| formula | system | method | remark | result |
|---|---|---|---|---|
| Ru(0001) surface with a 1/4 ML p(2×2) oxygen adlayer in hcp hollow sites | surface Ru atom (bonded to O and 9 Ru, and to C and W of the adsorbate; 1.1 Å below the adsorbate-free surface's top heavy atom; one of 2 alike) beside reacted W(CO)6 (split into C5O5W (on Ru) and CO (on Ru)), adsorbed at a surface density of 0.99 × 10¹⁴ per cm² | RPBE ΔSCF on r²SCAN+rVV10 geometries | its lab check passed, but had no case like this; other products may be lower | Fermi-referenced Ru 3d5/2 XPS binding energy calibrated to a single measured peak 280.05 eV; ΔBE(Ru 3d5/2) vs. the substrate peak 0.05 eV |
| amorphous In-Ga-Zn oxide (In:Ga:Zn = 2:2:1) | O atom (bonded to 2 In and 1 Ga; 3.17 Å from the defect) at interstitial H (charge +1; as a hydroxyl; nearest metals Ga at 2.4 Å, Ga at 2.4 Å, In at 2.9 Å, In at 3.1 Å and Ga at 3.1 Å) | LAK on r²SCAN geometries | such values missed their lab check; a learned potential made the glass | ¹⁷O C_Q -3.62 MHz |
| dissociation of adsorbed CH3C(CH2)CH3 into CH3C(CH2)CH2* and H* on Al-terminated RuAl(100) | - | RPBE//rev-vdW-DF2 | - | barrier height from the adsorbed reactant to the transition state 1.09 eV; transition-state energy relative to the gas-phase reactant 1.08 eV |
| bilayer of a-Al2O3 on top of a-InGaZn4O7 | O atom (bonded to 2 Al at 1.75 to 1.84 Å and 2 Zn at 2.01 to 2.12 Å; 0.1 Å into the amorphous Al2O3 from the interface) in a stack | HSE06 ΔSCF | atoms' shifts narrowly missed their lab check; one small model of the interface; includes this model's interface dipole | ΔBE(O 1s) vs. the amorphous InGaZn4O7 interior mean 0.43 eV |
| amorphous Al2O3 with 7.2 OH per nm² | reaction C6H4N3* + H2 → benzotriazole + H* at a full inhibitor layer of benzotriazole (bound by benzotriazole + OH* → C6H4N3* + H2O; 3.6 per nm²), 1.11 nm² cell, gas at 10 Pa | transition-state theory on optB88-vdW//r²SCAN+rVV10 | r2SCAN+rVV10 missed its lab check on layers' densities and losses; includes a surface proton's move; one patch of a glass that a learned potential made; other bonds change too; the loss may only thin the layer; the slab has a lower form | log10 of the site-normalized net reaction rate in s⁻¹ at 150 °C, with competing channels neglected -19.6; log10 of the site-normalized net reaction rate in s⁻¹ at 250 °C, with competing channels neglected -14.6; log10 of the site-normalized net reaction rate in s⁻¹ at 350 °C, with competing channels neglected -11.6; log10 of the site-normalized net reaction rate in s⁻¹ at 450 °C, with competing channels neglected -9.6 |
| a-SiO2 with a surface OH coverage of 4.1 per nm² | reaction C3H9Si* + H2O → C3H10OSi + H* at a full inhibitor layer of (dimethylamino)trimethylsilane (bound by SiMe3(NMe2) + H* → SiC3H9* + C2H7N; 2.8 per nm²), supercell area of 1.45 nm² | r²SCAN+rVV10 | one patch of a glass that a learned potential made; the slab has a lower form | H–O bond length of the newly formed bond in the product 0.96 Å |
| amorphous ternary oxide containing indium and zinc in a mole ratio of 1 to 1 | O atom (bonded to 2 In and 2 Zn; 3.38 Å from the defect) at an O vacancy (charge +2; the missing O was bonded to 2 In and 1 Zn; nearest metals In at 2.1 Å, Zn at 2.2 Å, In at 2.3 Å, Zn at 2.9 Å and In at 2.9 Å) | r2SCAN | such values missed their lab check; a learned potential made the glass; the sign means little, as η is near 1 | ¹⁷O C_Q 1.97 MHz; quadrupolar asymmetry parameter η_Q 0.99 |
| Si dangling bond back-bonded to two Si and one O near the HfO2/Si(001) interface | 0.6 Å into the Si from interface 2, the lower (001) face of Si against HfO2, total charge +1, reaction: Si-H + H in a bond of the channel → bare Si + H2 | r2SCAN | one path at one site in one model; only H's modes are counted; the same calculation in HSE06 missed its lab check | ΔE_ZPE‡ (forward, H) -0.086 eV; ZPE(TS) − ZPE(initial state), D isotope -0.061 eV; ZPE(transition state) − ZPE(final state) for hydrogen -0.026 eV; zero-point vibrational energy correction to the reverse activation barrier, deuterium isotope -0.018 eV; zero-point energy of the products minus that of the reactants, with hydrogen -0.060 eV; ΔZPE of reaction for D -0.042 eV |